Simulation summary

We ran r²SCAN on monoclinic Mg₇Si₈O₂₂(O₂) in C2/m, no. 12 and found that its mass density is 2.86 g cm⁻³, its E_hull (compound itself excluded from the hull) is 50 meV/atom and its cohesive energy is 5.95 eV per atom.
We ran r²SCAN+rVV10 on monoclinic PF₃ in Cm, no. 8 (spin-paired calculation) and found that its mass density is 2.30 g cm⁻³ and its cohesive energy is 4.04 eV per atom.
When tetragonal ThTiO₄ in I4₁/a, no. 88 is calculated with r²SCAN, the mass density is 7.27 g cm⁻³, the E_hull (compound itself excluded from the hull) is 17 meV/atom and the cohesive energy is 7.39 eV per atom.
We ran r²SCAN+rVV10 on monoclinic LiAsTe₂ in C2/m, no. 12 and found that its mass density is 5.00 g cm⁻³ and its cohesive energy is 2.79 eV per atom.
When trigonal YAg₃Te₃ in P-31m, no. 162 is calculated with r²SCAN+rVV10, the mass density is 6.91 g cm⁻³, the E_hull (compound itself excluded from the hull) is 16 meV/atom and the cohesive energy is 3.67 eV per atom.
When trigonal CaAlON in P3m1, no. 156 is calculated with r²SCAN, the mass density is 3.28 g cm⁻³, the E_hull (compound itself excluded from the hull) is 169 meV/atom and the cohesive energy is 5.58 eV per atom.
When tetragonal La₈YCd in P4/m, no. 83 is calculated with r²SCAN, the mass density is 6.21 g cm⁻³, the cohesive energy is 3.70 eV per atom and the electronic density of states at the Fermi level N(EF) is 1.20 per eV per atom.
We ran r²SCAN on tetragonal Mn₄FeS₅ in P4/nmm, no. 129 and found that its mass density is 4.17 g cm⁻³, its E_hull (compound itself excluded from the hull) is 62 meV/atom, its cohesive energy is 4.18 eV per atom and its electronic density of states at the Fermi level N(EF) is 0.21 per eV per atom.
We ran r²SCAN on monoclinic GePo₇O₁₆ in C2/c, no. 15 and found that its mass density is 8.84 g cm⁻³, its E_hull (compound itself excluded from the hull) is 44 meV/atom and its cohesive energy is 3.83 eV per atom.
When trigonal Mo₂SiS₆ in P-3m1, no. 164 is calculated with optB86b-vdW, the mass density is 4.23 g cm⁻³ and the E_hull (compound itself excluded from the hull) is 27 meV/atom.
When monoclinic ScIn₄S₆ in C2/m, no. 12 is calculated with GGA-PBEsol, the mass density is 4.74 g cm⁻³, the E_hull (compound itself excluded from the hull) is 73 meV/atom and the electronic density of states at the Fermi level N(EF) is 0.21 per eV per atom.
When ZrTe in P-6m2 is calculated with r²SCAN+rVV10, the mass density is 7.57 g cm⁻³, the E_hull (compound itself excluded from the hull) is -52 meV/atom, the cohesive energy is 5.32 eV per atom and the electronic density of states at the Fermi level N(EF) is 0.12 per eV per atom.
When MgCo2B2 in I4/mmm is calculated with r²SCAN, the mass density is 5.66 g cm⁻³, the E_hull (compound itself excluded from the hull) is 12 meV/atom, the cohesive energy is 4.92 eV per atom and the electronic density of states at the Fermi level N(EF) is 0.21 per eV per atom.
We ran r²SCAN on TiNi8Ga3 in Pm and found that its mass density is 8.74 g cm⁻³, its E_hull (compound itself excluded from the hull) is 31 meV/atom, its cohesive energy is 4.57 eV per atom and its electronic density of states at the Fermi level N(EF) is 0.53 per eV per atom.
When Ga2Si2As2TeSe in P3m1 is calculated with vdW-DF3-opt2, the mass density is 4.56 g cm⁻³ and the E_hull (compound itself excluded from the hull) is 50 meV/atom.
When orthorhombic Gd₂CuTiO₆ in Pmc2₁, no. 26 is calculated with r²SCAN+U, the mass density is 6.56 g cm⁻³ and the E_hull (compound itself excluded from the hull) is 37 meV/atom.